Computed values

| formula | symmetry | case | theory | remark | result |
|---|---|---|---|---|---|
| alpha-quartz SiO2 | P3221 | interstitial H, charge -1, C1 symmetry | RPBE at r2SCAN's lattice | - | H–Si bond length at the defect 1.509 angstrom |
| orthorhombic Si2N2O (disilicon dinitride oxide) | Cmc21 | hydrogen in an interstitial position (H_i), q = -1, point group C1 | HSE06 at r2SCAN's lattice | - | H–Si bond length at the defect 1.524 angstrom |
| diamond-cubic germanium | Fd-3m | hydrogen in an interstitial position paired with a silicon substitutional (H_i–Si_Ge), exp. lattice, q = +1, C3v | HSE06 | - | H-Si bond distance at the defect in the 64-site cell with one k-point 1.565 angstrom |
| diamond cubic Si | Fd-3m | vacancy of Si next to interstitial H, charge -1, C3v symmetry | PBEsol at r2SCAN's lattice | the ground state's spin is unsure | H-Si bond distance at the defect in the 64-site cell with one k-point 1.524 angstrom |
| 4H-silicon carbide | - | hydrogen in an interstitial position paired with a substitutional chlorine impurity at the carbon site (H_i–Cl_C), 4H polytype, charge state -1, C1 symmetry, close to Cs | RPBE at r2SCAN's lattice | - | minimum H-Si bond distance at the defect site 1.510 angstrom |
| zinc-blende gallium arsenide | - | hydrogen in an interstitial position paired with a substitutional silicon impurity at the arsenic site (H_i–Si_As), net charge 0, approximate point group C3v | PBEsol at r2SCAN's lattice | - | H-Si bond distance at the defect in the 64-site cell with one k-point 1.551 angstrom |
| zinc-blende SiGe | F-43m | oxygen in an interstitial position paired with hydrogen in an interstitial position (O_i–H_i), ordered alloy, charge state -1, Cs symmetry | r2SCAN | - | H-Si bond distance at the defect in the 64-site cell with one k-point 1.607 angstrom; O-Si bond distance at the defect in the 64-site cell with one k-point 1.639 angstrom; net spin magnetic moment 0 Bohr magnetons |